Computed values

HSE06 on r2SCAN geometries run on low-density a-InGaZnO4 (ρ = 5.53 g/cm³), O atom (bonded to 1 In and 2 Ga at 1.80 to 2.17 Å), pristine, quenched model 7 (remark: such values missed their lab check; a learned potential made the glass) finished: oxygen-17 quadrupolar coupling C_Q = 5.06 MHz
HSE run on diamond cubic Si, vacancy–oxygen defect pair (V_Si–O_i), charge +1, spin 1/2, about C2v symmetry, nucleus: Si with 4 Si at 2.35 Å, 3.86 Å from the atom with the most spin, mean of 2 alike (remark: the isotropic part lacks core polarization) finished: isotropic hyperfine interaction with the ²⁹Si nucleus = -9.19 MHz, ²⁹Si anisotropic hyperfine parameter b (with A∥ = a + 2b) = 0.84 MHz
rev-vdW-DF2//r2SCAN+rVV10 run on bare (0001) face of ruthenium, reaction [C5H6O2]H* + HfCp(NMe2)3 → [C5H6O2]Hf(C5H5)(NMe2)2* + HNMe2 (HfCp(NMe2)3 = (cyclopentadienyl)tris(dimethylamido)hafnium) at a full inhibitor layer of acetylacetone (enol) (bound by Hacac → C5H7O2* + ½ H2; 2.5 per nm²), supercell area of 1.57 nm² (remark: not checked against measurements) finished: ΔE_TS (vs. separated reactants) = -0.03 eV, barrier height measured from the adsorbed state = 0.84 eV, energy change of reaction from isolated reactants to adsorbed products = -0.71 eV, energy of the separated products relative to the separated reactants = -0.37 eV
r2SCAN+rVV10 run on bis(1-dimethylamino-2-methyl-2-propoxo)germanium adsorbed on bare Cu(111), molecularly adsorbed at 0.67 per nm² (remark: this method missed its lab check) finished: adsorption energy, negative when adsorption is favourable = -2.28 eV
r2SCAN+rVV10 run on polar orthorhombic (Pca21) ZrO2 with Y on 6.25% of the cation sites, Ga on 6.25% of the cation sites and compensating vacancies on 3.12% of the O sites, stress-free, one quasi-random Zr28Y2Ga2O62 cell, lowest unconstrained path found for polarization reversal in 32 formula units finished: volume per cation at the transition state = 33.90 Å3, calculated band-gap energy (at the transition state) = 3.74 eV
transition-state theory on r2SCAN+rVV10 run on m-HfO2(-111) fluorinated to 18.3 F per nm², ligand transfer F* + BBr3 → Br* + BFBr2, which hands Br to a top Hf atom (originally bonded to 5 F and 3 O), cell area 1.31 nm² (remark: this method missed its lab check on barriers; a lower path may exist; a surface atom is also pulled from its site; the starting site has a lower form; the surface is metastable, as it has a lower form) finished: log10(rate/s⁻¹) per free site, from the gas at 1 Torr and 150 °C = -4.9, log10(rate/s⁻¹) per free site, from the gas at 1 Torr and 250 °C = -3.8, log10(rate/s⁻¹) per free site, from the gas at 1 Torr and 350 °C = -3.0, log10(k/s⁻¹) from the adsorbed state at 150 °C = 1.9, log10(k/s⁻¹) from the adsorbed state at 250 °C = 3.9, log10(k/s⁻¹) from the adsorbed state at 350 °C = 5.3
transition-state theory on HSE06-D3(BJ)//r2SCAN+rVV10 run on otherwise hydrogen-covered silicon (001)-(2×1) surface, reaction SiHCl3(g) → SiHCl2* + Cl* (dissociative adsorption; SiHCl2 goes to the As atom and Cl to the Si atom) at the two atoms of one dimer (bare Si and bare As), surface supercell of 2.36 nm² (remark: r2SCAN+rVV10 missed its lab check on barriers) finished: log10(k/s⁻¹) from the adsorbed state at 800 °C = 8.0, log10(k/s⁻¹) from the adsorbed state at 1000 °C = 8.7
r2SCAN+rVV10 run on hydrogenated amorphous silicon carbonitride (SiCN:H) with 39% H (modelled as Si36N22C28H54), reaction Si-N + H2S → Si-SH + H-N of one molecule with one Si-N bond, at one 1.71 Å bond picked for a low transition state, with the attacked Si bonded to 4 N, and the leaving N to 1 H and 2 Si at angles of 112° and 127° to the bond (remark: the glass is a bond-switching model; the attacked bond doesn't fully break; a higher saddle may lie on the way; the product is barely a minimum) finished: calculated HOMO–LUMO gap of the transition-state cell at Γ = 3.62 eV
HSE06 on r2SCAN geometries run on amorphous In-Ga-Zn oxide (In:Ga:Zn = 10:1:1), O atom (bonded to 4 In; 3.51 Å from the defect) at an O vacancy holding one H (charge +1; as H on metal; the missing O was bonded to 4 In; nearest metals In at 2.2 Å, In at 2.2 Å, In at 2.3 Å, In at 2.3 Å and In at 3.4 Å) (remark: such values missed their lab check; a learned potential made the glass) finished: oxygen-17 quadrupolar coupling C_Q = 2.01 MHz
GGA-PBEsol run on Pt(110) with a single Pt adatom finished: nearest-neighbor Pt distance at the saddle point of the minimum-barrier hop = 2.47 angstrom, adatom height at the transition state of the easiest hop, relative to the clean surface's outermost atom = 1.34 angstrom, net atomic charge from Bader analysis at the saddle of the easiest hop = -0.06 e, size of the adatom's Hirshfeld spin moment at the activated state of the easiest hop = 0.00 μ_B
ωB97M-V/C-PCM//B3LYP-D4 run on reaction of the HF2⁻ anion with WO2(OH)–OWO2OH (model compound for WO3) that cleaves the W–O linkage in water, 3 additional explicit waters, etchant concentration 1 mol/L, via initial coordination of the entering group to the metal (remark: this method missed its lab check; rough, as its top isn't a saddle; the metal has fewer neighbors than in many solids, so may react far more easily than its film; the metal may hold too few waters; ωB97M-V's barriers on metals are below measured ones; forms with a further bridge, which can be much lower, were left out) finished: free energy of activation ΔG_act (25 °C, max. rise from reactants or any prior minimum) = 51.5 kJ/mol, common logarithm of the transition-state theory (TST) rate per bond per second in 1 molar etchant at 25 °C = 3.8
PBEsol on r2SCAN+rVV10 geometries run on anatase TiO2 with 6 Ge for Ti in 8 formula units, one quasi-random cell, stress-free, space group C2/m, the ideal anatase cell's axes a ≤ b (remark: this method missed its lab check) finished: optical dielectric constant ε_opt (E ∥ a) = 4.59, high-frequency relative permittivity ε_∞ in the b direction = 4.60, high-frequency dielectric constant along c = 4.64
PBEsol at r2SCAN's lattice run on monoclinic ZrO2 (P21/c), Hf on Zr's site next to interstitial O, charge +2, C1 symmetry, local vibrational mode: the only one (remark: its lab check passed, but had no case like this; may lie within the host's longitudinal optical band) finished: harmonic wavenumber ν̃ = 821 cm-1
RPBE run on diffusive transport of nitrogen along the Σ3[1-10](112) symmetric tilt GB in molybdenum (bcc) (remark: the same calculation in r2SCAN missed its lab check) finished: E(substitutional N) − E(most stable N state there) = 1.84 eV, E(N_i) − E(most stable N state there) = 0.00 eV
HSE06 on r2SCAN geometries run on SiC (F-43m), N on C's site at the coherent twin boundary on (111), a rotation twin, charge +1 (remark: not checked against measurements) finished: dopant segregation energy at the site closest to the fault plane, taken from the side of the polar fault with the lower dopant energy, negative values meaning segregation is favored = 0.037 eV, dopant segregation energy at the most favorable site near the fault, taken from the side of the polar fault with the lower dopant energy, negative values meaning segregation is favored = 0.009 eV
PBEsol ΔSCF on r2SCAN geometries run on β-Ga2O3 (C2/m), C on O's site next to Cl on O's site, charge -1, on the O site with 4 Ga at 1.87 to 2.07 Å and the O site with 3 Ga at 1.84 to 1.94 Å, atom: Cl with 3 Ga at 2.20 to 2.50 Å and 2 O at 2.79 Å, part of the defect (remark: such values missed their lab check, which had only other elements) finished: Cl 2p binding energy minus that of chlorine substituting for oxygen in charge state +1 = -1.22 eV
HSE run on beta-Si3N4, scandium-on-silicon substitution (Sc_Si), minimum-energy configuration at every charge state (remark: not checked against measurements) finished: lowest diagonal component of the elastic dipole tensor in its principal axes, for charge state -1 and a Fermi level at the valence band edge (positive if it swells the crystal) = 13.3 eV, median eigenvalue of P_ij for q = -1 and E_F = E_v (positive = lattice expansion) = 20.8 eV, largest eigenvalue of the defect force-dipole tensor at charge -1, with the Fermi level at the valence band edge (positive when the defect expands the lattice) = 24.2 eV
r2SCAN+rVV10//rev-vdW-DF2 run on the reaction Mo(Cp)* + H* → Mo* + CpH* on Si-terminated hexagonal MoSi2(10-11) (remark: the same calculation in rev-vdW-DF2 missed its lab check; only an estimate, as no saddle converged) finished: energy barrier measured from the isolated adsorbed reactants = 3.37 eV
r²SCAN run on periclase (MgO), interstitial fluorine atom (F_i) finished: Bader charge on F for defect charge state q = -1 = -0.94 e
PBEsol ΔSCF on r2SCAN+rVV10 geometries run on pristine (0001) facet of α-phase Al2O3, Si atom (in SiH; bonded to H, and to 3 O of the surface) of reacted SiH2I2 (split into SiH (on O), H (on Al) and 2 × I (on Al)), adsorbed at a surface density of 0.73 × 10¹⁴ per cm² (remark: not checked against measurements; other products may be lower) finished: Si 2p3/2 core-level shift relative to Si bonded to 2 H and 2 I in gas-phase SiH2I2 = -1.44 eV
CCSD(T)//ωB97X-D3(BJ) run on gas-phase oxidative addition IrCp(CO) + H2 → IrH2Cp(CO) (remark: the same calculation in ωB97M-V missed its lab check on transition metals' reaction enthalpies; strong spin-orbit coupling is left out) finished: enthalpy of reaction at 298 K = -260.9 kJ/mol
PBE0-D3(BJ)//ωB97X-D3(BJ) run on the gas-phase dissociative electron attachment e⁻ + dmae → CH2NMe2⁻ + HCHO, parent molecule: 2-dimethylaminoethoxyl radical (remark: not checked against measurements) finished: thermodynamic threshold (T = 0 K) = 0.84 eV
LC-ωPBE-D3(BJ)/SMD//B3LYP-D4 run on the aqueous cleavage of the Si-O bond of SiF3-OB(OH)2 (a cluster model of borosilicate glass) by H3PO4, 3 further explicit waters, etchant at 1 mol/L, associative path (remark: this method missed its lab check; the change with temperature is unreliable; rough, as its top isn't a saddle) finished: common logarithm of the transition-state theory (TST) rate per bond per second in 1 molar etchant at 80 °C = 6.5, common logarithm of the transition-state theory (TST) rate per bond per second in 1 molar etchant at 160 °C = 5.7
r²SCAN run on monolayer of MoS2, recoil ejection of S from the surface, kick along the outward normal to the S atom, which has 3 S-Mo bonds to the surface and is outermost, 1.40 nm² cell at 0 K (remark: not checked against measurements) finished: ΔE for removal of neutral S to infinity (all atoms frozen) = 6.03 eV